Simulation summary

| Crystal | Functional | Remark | one-step activation enthalpy at 298 K [kJ mol⁻¹] |
|---|---|---|---|
| gas-phase reaction SeHPh → Se + C6H6 | ωB97M(2)//PBE0-D3(BJ) | not checked against measurements; the program warned about an electronic state; the products need a change of spin | 193.6 |